Simulation summary

Q: What does HSE06 give for Hf2GaC (R3m)?
A: The mean Fermi velocity is 7.599 10⁵ m/s.

Q: What does sX-LDA give for CaIn₂Sb (P4/mmm, #123) (on the lattice of CaIn2Bi) (remark: doubtful)?
A: The mean Fermi velocity is 7.282 10⁵ m/s.

Q: What does WC give for MnPd (P4/mmm, #123) (remark: not the ground state)?
A: The mean Fermi velocity is 6.127 10⁵ m/s, the spin polarisation near the Fermi level is -35.76 % and the largest spin moment on one atom is 3.904 μB.
Experimentally, MnPd (CuAuI type, P4/mmm) has an ordered moment of 4.4 μB (for Mn, 298 K, neutron diffraction).

Q: What does OFR2 give for HfPo (F-43m, #216) (remark: doubtful)?
A: The mean Fermi velocity is 2.313 10⁵ m/s.

Task: estimate the HSE06 result for CaAl2Sb (P4/mmm) (remark: doubtful).
Answer: mean Fermi velocity 6.694 10⁵ m/s

Task: estimate the TPSS result for Rh (Im-3m, #229).
Answer: mean Fermi velocity 3.861 10⁵ m/s and spin polarisation near the Fermi level -38.18 %

Task: estimate the OFR2 result for TaRu2In (Fm-3m).
Answer: mean Fermi velocity 2.504 10⁵ m/s

Task: estimate the HSE06 result for L12-ordered Au₃Cu.
Answer: mean Fermi velocity 9.668 10⁵ m/s, shear modulus (Hill average) 32.92 GPa, Young's modulus (Hill average) 91.67 GPa, elastic constant C11 168.5 GPa, elastic constant C12 128.4 GPa and elastic constant C44 45.86 GPa

Q: What does MS1 give for PdCu (Pmmn, #59)?
A: The mean Fermi velocity is 3.889 10⁵ m/s.

Q: What does vdW-DF-cx give for ScSb (Pm-3m, #221) (remark: doubtful)?
A: The mean Fermi velocity is 2.893 10⁵ m/s.

Q: What does TM give for AgInSeTe (R3m, #160) (+2.4% biaxial strain in the (0001) plane, other dimensions held) (remark: doubtful)?
A: The mean Fermi velocity is 3.255 10⁵ m/s.

Q: What does rSCAN give for InBi (P4/mmm) (at 4 GPa) (remark: doubtful)?
A: The mean Fermi velocity is 9.450 10⁵ m/s.

Q: What does PBEsol give for ZrTe (P-6m2) (+3% uniaxial strain along [1-100])?
A: The mean Fermi velocity is 2.729 10⁵ m/s, the energy relative to the unstrained cell is 5.893 meV/atom and the uniaxial stress, positive in tension is 2.715 GPa.

Q: What does PBEsol give for LaHg₂Tl (Fm-3m, #225)?
A: The mean Fermi velocity is 5.860 10⁵ m/s, the shear modulus (Hill average) is 14.46 GPa, the Young's modulus (Hill average) is 40.18 GPa, the elastic constant C11 is 69.12 GPa, the elastic constant C12 is 56.57 GPa and the elastic constant C44 is 25.01 GPa.

Q: What does LDA give for SiPd₂ (I4/mmm, #139) (+2.25% shear strain between [100] and [001]) (remark: doubtful)?
A: The mean Fermi velocity is 7.649 10⁵ m/s.

Task: estimate the rMS-RPBEl result for NiAg3 (I4/mmm).
Answer: mean Fermi velocity 5.359 10⁵ m/s

Task: estimate the HSE12s result for In₂AgSb (Amm2, #38).
Answer: mean Fermi velocity 6.706 10⁵ m/s

Q: What does r2SCAN give for Ca₂Rh (I4/mmm, #139) (remark: doubtful)?
A: The mean Fermi velocity is 6.274 10⁵ m/s.

Task: estimate the rMS-RPBEl result for ScBi (Pm-3m, #221) (remark: doubtful).
Answer: mean Fermi velocity 3.174 10⁵ m/s

Task: estimate the HISS result for CuAg (Pmma, #51) (on the lattice of AgAu) (remark: doubtful).
Answer: mean Fermi velocity 13.55 10⁵ m/s

Task: estimate the r2SCAN result for TiMoRu₂ (P4/mmm, #123) (+1.6% biaxial strain in the (100) plane, other dimensions held).
Answer: mean Fermi velocity 4.415 10⁵ m/s, energy relative to the unstrained cell 12.70 meV/atom and mean in-plane stress, positive in tension 9.038 GPa

Q: What does HSEsol give for L12 Pt₃Ag (Pm-3m, #221) (+1% uniaxial strain along [110])?
A: The mean Fermi velocity is 6.680 10⁵ m/s.

Task: estimate the PBEsol result for PtPdAgIn (Pmmm, #47) (remark: doubtful).
Answer: mean Fermi velocity 6.047 10⁵ m/s

Q: What does HSE06 give for TaMoW₂ (Fm-3m, #225) (remark: doubtful)?
A: The mean Fermi velocity is 9.605 10⁵ m/s.